r²SCAN predicts that rhombohedral BaZnOTe (space group R3m, rhombohedral) has a D_calc of 5.53 g/cm3, a decomposition energy (negative if stable) of 34 meV per atom and a cohesive energy per atom of 4.00 eV atom⁻¹.
HSE predicts that tetragonal SrMg₃GeN₄ (space group I4₁/a, tetragonal) has a heat of formation of -0.76 eV atom⁻¹.
r²SCAN+rVV10 gives monoclinic ZnSnSbAs (space group Cc, monoclinic) a lattice contribution to the thermal conductivity along a at 300 K (Boltzmann transport, r2SCAN functional) of 11.85 W/m-K, a lattice thermal conductivity along the b axis at 300 K (BTE, r2SCAN) of 11.43 W/m-K, a κ_L,c(300 K) from DFT (r2SCAN) + phonon BTE of 12.29 W/m-K, a phonon mean free path at 50% cumulative lattice thermal conductivity at 300 K (BTE, r2SCAN) of 232.2 nm, a r2SCAN-BTE orientationally averaged lattice thermal conductivity at 300 K in the isotopically pure limit of 12.21 W/m-K and a fractional four-phonon contribution to the inverse lifetime of heat-carrying phonons at 300 K from Boltzmann transport theory at the r2SCAN level of 10.2 %.
r²SCAN predicts that Mn3Fe (space group Immm) has an average volume per atom of 12.6 Å³ per atom.